Simulation summary

Compound & Space group & Theory & Result & observed \\
\hline
LaGe2NbO8 & I-4m2 & PET-OMat-S (machine-learned potential) & elastic constant C44 47.47 GPa; Poisson's ratio (Voigt–Reuss–Hill average) 0.339; isotropic aggregate V_P 6.653 km/s; speed of sound (shear waves, polycrystal) 3.281 km/s; Debye temperature from elastic constants 465.0 K & - \\
GaHg2AgSe4 & I-42m & DFT (PBEsol) & elastic constant C44 22.99 GPa; Poisson's ratio (Voigt–Reuss–Hill average) 0.366; isotropic aggregate V_P 3.321 km/s; speed of sound (shear waves, polycrystal) 1.524 km/s; Debye temperature from elastic constants 171.5 K & - \\
In3Ga2Al2Sb7 & I-4m2 & PET-OMAD-S (machine-learned potential) & elastic constant C44 30.18 GPa; Poisson's ratio (Voigt–Reuss–Hill average) 0.283; theoretical Vickers hardness (H_v, empirical model) 3.444 GPa; isotropic aggregate V_P 3.778 km/s; speed of sound (shear waves, polycrystal) 2.078 km/s; Debye temperature from elastic constants 219.0 K & - \\
SnHfSSe3 & P3m1 & PET-OMat-S+D3(BJ) (machine-learned potential) & elastic constant C44 12.78 GPa; Poisson's ratio (Voigt–Reuss–Hill average) 0.236 & - \\
TiLaSi3 & P6_3/mmc & DFT (PBEsol) & elastic constant C44 75.89 GPa; Poisson's ratio (Voigt–Reuss–Hill average) 0.209; isotropic aggregate V_P 6.666 km/s; speed of sound (shear waves, polycrystal) 4.045 km/s; Debye temperature from elastic constants 501.7 K & - \\
GaPdLaCa & F-43m & HSE06 hybrid DFT & elastic constant C44 24.46 GPa; Poisson's ratio (Voigt–Reuss–Hill average) 0.349; isotropic aggregate V_P 3.677 km/s; speed of sound (shear waves, polycrystal) 1.772 km/s; Debye temperature from elastic constants 203.4 K & - \\
PtSnHfSe6 & R3 & PET-OMat-S+D3(BJ) (machine-learned potential) & elastic constant C44 14.42 GPa; Poisson's ratio (Voigt–Reuss–Hill average) 0.384 & - \\
Pb2In7 & P-31m & PET-OMAD-S (machine-learned potential) & elastic constant C44 5.70 GPa; maximum zone-centre phonon frequency ω_max of the modelled cell 97.68 1/cm; Poisson's ratio (Voigt–Reuss–Hill average) 0.432; isotropic aggregate V_P 2.437 km/s; speed of sound (shear waves, polycrystal) 0.845 km/s; Debye temperature from elastic constants 95.66 K & - \\
CdGaSbTe & R3m & SevenNet-0 (machine-learned potential) & elastic constant C44 10.00 GPa; Poisson's ratio (Voigt–Reuss–Hill average) 0.355; isotropic aggregate V_P 2.920 km/s; speed of sound (shear waves, polycrystal) 1.385 km/s; Debye temperature from elastic constants 144.1 K & - \\
CuBa2O2F2 & I4/mmm & SevenNet-l3i5 (machine-learned potential) & elastic constant C44 25.37 GPa; Poisson's ratio (Voigt–Reuss–Hill average) 0.296; isotropic aggregate V_P 4.599 km/s; speed of sound (shear waves, polycrystal) 2.477 km/s; Debye temperature from elastic constants 323.1 K & - \\
Li2RhO2F & P-3m1 & PET-OMat-S (machine-learned potential) & elastic constant C44 32.98 GPa; Poisson's ratio (Voigt–Reuss–Hill average) 0.317; isotropic aggregate V_P 5.556 km/s; speed of sound (shear waves, polycrystal) 2.879 km/s; Debye temperature from elastic constants 454.1 K & - \\
Pb2Sn2SeTe3 & R-3m & MACE-MPA-0 (machine-learned potential) & elastic constant C44 31.47 GPa; Poisson's ratio (Voigt–Reuss–Hill average) 0.274; isotropic aggregate V_P 3.047 km/s; speed of sound (shear waves, polycrystal) 1.701 km/s; Debye temperature from elastic constants 176.3 K & - \\
AlNi2Si2 & P-3m1 & MACE-MPA-0 (machine-learned potential) & elastic constant C44 51.68 GPa; Poisson's ratio (Voigt–Reuss–Hill average) 0.319; isotropic aggregate V_P 6.688 km/s; speed of sound (shear waves, polycrystal) 3.451 km/s; Debye temperature from elastic constants 493.2 K & - \\
chalcopyrite AlCuTe2 & - & DFT (PBEsol) & elastic constant C44 34.14 GPa; maximum zone-centre phonon frequency ω_max of the modelled cell 315.5 1/cm; Poisson's ratio (Voigt–Reuss–Hill average) 0.308; isotropic aggregate V_P 4.144 km/s; speed of sound (shear waves, polycrystal) 2.180 km/s; Debye temperature from elastic constants 242.3 K & Debye temperature 303 K (chalcopyrite) \\
Ca4As2ClI & R-3m & PET-OMat-S (machine-learned potential) & elastic constant C44 12.37 GPa; Poisson's ratio (Voigt–Reuss–Hill average) 0.278; isotropic aggregate V_P 3.929 km/s; speed of sound (shear waves, polycrystal) 2.179 km/s; Debye temperature from elastic constants 234.3 K & - \\
AlCuRuNb & F-43m & r2SCAN meta-GGA & elastic constant C44 84.68 GPa; Poisson's ratio (Voigt–Reuss–Hill average) 0.387; isotropic aggregate V_P 5.710 km/s; speed of sound (shear waves, polycrystal) 2.449 km/s; Debye temperature from elastic constants 338.5 K & - \\